Simulation summary

Task: estimate the r²SCAN result for CeTh7O16 (Fmmm).
Answer: mean atomic volume 14.5 Å³/atom

Task: estimate the r²SCAN result for Ta9Sn2C6 (Cm) (spin polarisation off).
Answer: mean atomic volume 14.4 Å³/atom

Q: What does r²SCAN give for NaScSiO4 (Pnma)?
A: The mean atomic volume is 11.6 Å³/atom.

Q: What does r2SCAN+rVV10 give for Cs2Ge2SiO7 (P1)?
A: The mean atomic volume is 18.2 Å³/atom.

Task: estimate the HSE06+D3 result for InSn3 (I-42d).
Answer: mean atomic volume 25.8 Å³/atom

Task: estimate the r²SCAN result for MgSnI4 (Imma).
Answer: mean atomic volume 40.6 Å³/atom

Q: What does r²SCAN give for Bi14SnTcAs8S12 (Pm)?
A: The mean atomic volume is 26.9 Å³/atom.

Q: What does HSE06 give for BiMn3(IO3)(SeO3)7 (P1)?
A: The mean atomic volume is 15.9 Å³/atom.

Q: What does HSE06 give for MgCd2BeS4 (Pc)?
A: The mean atomic volume is 21.5 Å³/atom.

Task: estimate the r2SCAN+U result for NiSn(OH)6 (P21).
Answer: mean atomic volume 8.0 Å³/atom

Q: What does r²SCAN give for Mn6Si2B (P-62m)?
A: The mean atomic volume is 12.0 Å³/atom.

Q: What does r²SCAN give for NaSr3SbO6 (R-3c)?
A: The mean atomic volume is 14.5 Å³/atom.